DFT results

Crystal  Symmetry  System  Method  Remark  Result
Au₅SiP  P4/mmm, #123  -  HSE06 hybrid DFT  -  DOS within ~0.2 eV of EF 0.250 states/eV per atom
Na₃VH₆  R3̄, #148  on the lattice of Na3CrH6  revTPSS  -  DOS within ~0.2 eV of EF 0.549 states/eV per atom; spin polarization near EF 100 %; maximum site-projected spin moment 1.746 Bohr magnetons
TiPdAl  P6₃/mmc, #194  -  optB88-vdW  -  DOS within ~0.2 eV of EF 0.719 states/eV per atom
Pt6ZnSb  Fm-3m  -  rev-vdW-DF2  -  DOS within ~0.2 eV of EF 0.629 states/eV per atom
Na₂SnSTe₂  P3m1, #156  -  HSE06 hybrid DFT  doubtful  DOS within ~0.2 eV of EF 0.485 states/eV per atom
Ni5Al  Cmmm  -  HSE06 hybrid DFT  -  DOS within ~0.2 eV of EF 0.204 states/eV per atom; spin polarization near EF 15.22 %; maximum site-projected spin moment 0.815 Bohr magnetons
AlZn₃  R3̄m, #166  -3% biaxial strain in the (0001) plane  MS2  -  DOS within ~0.2 eV of EF 0.290 states/eV per atom; Fermi velocity averaged over the Fermi surface 13.88 10⁵ m/s
HfSi  Pnma, #62  on the lattice of TiSi  r2SCAN-L  -  DOS within ~0.2 eV of EF 0.189 states/eV per atom
NiCuAl2  R3m  -  HISS  -  DOS within ~0.2 eV of EF 0.239 states/eV per atom
CrFeCoSi  F4̄3m, #216  -  BEEF-vdW  -  DOS within ~0.2 eV of EF 0.728 states/eV per atom; Fermi velocity averaged over the Fermi surface 1.449 10⁵ m/s; spin polarization near EF 99.84 %; maximum site-projected spin moment 1.652 Bohr magnetons
Ti₂WB₆  R3̄m, #166  -  AM05  -  DOS within ~0.2 eV of EF 0.251 states/eV per atom
Ti₃Sn  Pm3̄m, #221  -0.5% uniaxial strain along [111]  WC  -  DOS within ~0.2 eV of EF 1.496 states/eV per atom